one-shot HSE06 on r2SCAN+rVV10 orbitals and geometries predicts that a free-standing (100) film of 8 cation layers cut from polar orthorhombic (Pca21) ZrO2 (polar axis c, with 2 H2O taken up on each face per 26 Å² cell) (remark: the same calculation in r2SCAN+rVV10 missed its lab check) has a surface energy (mean of both faces, relative to the crystal and free H2O at 0 K) of -0.01 J/m2 and an energy change from the bare film (per H2O taken up, negative if favorable) of -1.115 eV.
PBEsol on r2SCAN+rVV10 geometries gives a vacuum-separated HfO2 (001) slab containing 6 cation planes and constructed from the tetragonal structure (space group P42/nmc) (3.6 × 3.6 × 5.2 Å cell setting, +3% equibiaxial strain, adsorbate-free, no symmetry breaking allowed) (remark: not checked against measurements; keeps its phase only while its symmetry is held) a surface energy (mean of both faces, relative to the equally strained crystal) of 1.44 J/m2, an energy relative to the bulk monoclinic (P21/c) phase without strain of 645.8 meV per cation and a magnitude of the difference between its faces' vacuum levels of 0.00 eV.
one-shot HSE06 on r2SCAN+rVV10 orbitals and geometries gives a free-standing (010) slab of polar orthorhombic (Pca21) Hf0.5Zr0.5O2 with 5 cation layers ([001] polar axis, Hf and Zr on alternating atomic planes, pristine surfaces) (remark: not checked against measurements) a surface energy (mean of both faces) of 1.93 J/m2, an energy relative to the bulk monoclinic (P21/c) phase of 707.1 meV per cation and an energy of the crystal that it was cut from relative to the bulk monoclinic (P21/c) phase of 66.1 meV per cation.
r2SCAN+rVV10 predicts that a freestanding anatase-phase (I41/amd) TiO2 nanosheet with (101) faces and 4 cation layers (bare slab subjected to a biaxial strain of +2%) (remark: not checked against measurements) has a surface energy (mean of both faces, relative to the equally strained crystal) of 0.88 J/m2 and a magnitude of the difference between its faces' vacuum levels of 0.00 eV.
LDA on r2SCAN+rVV10 geometries predicts that free-standing wz-ZnO(0001) (bulk space group P6_3mc, thickness of 4 cation layers) ((2×2) cell, F⁻(ads) on the + face, H⁺(ads) on the − face, 2 of each per 36 Å²) (remark: not checked against measurements) has a surface energy (mean of both faces, relative to the crystal and free HF at 0 K) of 0.37 J/m2 and an energy relative to the bulk wurtzite (P63mc) phase and free HF at 0 K of 103.3 meV per cation.
r2SCAN+rVV10 gives a free-standing (10-10) film of 6 cation layers cut from wurtzite (P63mc) GaN (2×1 cell, with 3 HF taken up on each face per 33 Å² cell) (remark: not checked against measurements) a surface energy (mean of both faces, relative to the crystal and free HF at 0 K) of -0.97 J/m2, an energy relative to the bulk wurtzite (P63mc) phase and free HF at 0 K of -166.4 meV per cation and an energy change from the bare film (per HF taken up, negative if favorable) of -2.106 eV.
r2SCAN+rVV10//rev-vdW-DF2 gives the (10-11) hexagonal Pd2Si surface in P-62m (outer planes as cut: Si/PdSi/Si/Pd at depths of 0.0/0.5/1.0/1.2 Å) (remark: not checked against measurements) a surface energy (at mid-range chemical potentials) of 1.86 J/m2.
PBEsol on r2SCAN+rVV10 geometries gives free-standing wz-AlN(0001) (bulk space group P6_3mc, thickness of 3 cation layers) (2×2 cell, with 1 × (N³⁻ added on the positive face and N³⁻ taken off on the negative face) per 33 Å² cell) (remark: not checked against measurements; unsure, as the film's gap is nearly or fully closed in r2SCAN+rVV10) a surface energy (mean of both faces) of 3.20 J/m2, an energy relative to the bulk wurtzite (P63mc) phase of 1107.9 meV per cation and a vacuum level at the polarization's positive face minus that at its negative face of -0.19 eV.
r2SCAN+rVV10 predicts that a free-standing (10-10) film of 12 cation layers cut from α (corundum, R-3c) Al2O3 (indexed on a 4.8 × 4.8 × 13.0 Å cell, at -2% biaxial strain, bare) (remark: not checked against measurements) has a surface energy (mean of both faces, relative to the equally strained crystal) of 2.57 J/m2, an energy relative to the bulk α (corundum, R-3c) phase without strain of 425.5 meV per cation, an energy of the equally strained crystal that it was cut from relative to the bulk α (corundum, R-3c) phase without strain of 29.7 meV per cation and a magnitude of the difference between its faces' vacuum levels of 0.00 eV.
LDA on rescaled PBEsol geometries predicts that the (4 4 -1) surface of NiAl in Pm-3m (unreconstructed, vicinal to (110), second lowest-energy edge termination in PBEsol at midway chemical potentials, whose least coordinated atom is Ni with 7 neighbours, with 0.5 fewer Al atoms per period than the crystal and its terraces would have) (remark: not checked against measurements) has a surface energy (chemical potentials midway between the pure elements' limits) of 2.19 J/m2.
RPBE//rev-vdW-DF2 gives the (211) cubic NiSi2 surface in Fm-3m (remark: not checked against measurements) a surface energy of 1.09 J/m2.
rev-vdW-DF2 gives the (211) cubic RuAl surface in Pm-3m (remark: not checked against measurements) a surface energy of 2.77 J/m2.
one-shot HSE06 on r2SCAN+rVV10 orbitals and geometries predicts that a free-standing (01-12) film of 14 cation layers cut from α (corundum, R-3c) Ga2O3 (indexed on a 5.0 × 5.0 × 13.4 Å cell, bare) (remark: not checked against measurements) has a surface energy (mean of both faces) of 1.39 J/m2, an energy relative to the bulk β (C2/m) phase of 237.4 meV per cation and an energy of the crystal that it was cut from relative to the bulk β (C2/m) phase of 72.4 meV per cation.